Calculations on the initial uptake of MoO2Cl2 with no inhibitor on clean Pt(111) surface versus an a-HfO2 surface with 6.7 OH groups per nm² (precursor partial pressure 10 Pa) with transition-state theory on rev-vdW-DF2//r²SCAN+rVV10 (no better than guessing on published processes) (remark: this method missed its lab check on sticking probabilities; first steps on ideal surfaces, not a film's selectivity; one patch of a glass that a learned potential made; the limits are for a further step that takes 1 s or no time; this approach missed its lab check on selectivity; uptake on Pt(111) is rough) yield a minimum log10 ratio of the uptake rate on Pt(111) to that on HfO2 at 250 °C of -5.3, a minimum log10 ratio of the uptake rate on Pt(111) to that on HfO2 at 400 °C of -7.9, a minimum log10 ratio of the uptake rate on Pt(111) to that on HfO2 at 550 °C of -9.1, an upper end of the range of log10(rate on Pt(111) / rate on HfO2) for uptake at 250 °C of 0.0, an upper end of the range of log10(rate on Pt(111) / rate on HfO2) for uptake at 400 °C of 0.1 and an upper end of the range of log10(rate on Pt(111) / rate on HfO2) for uptake at 550 °C of 0.4.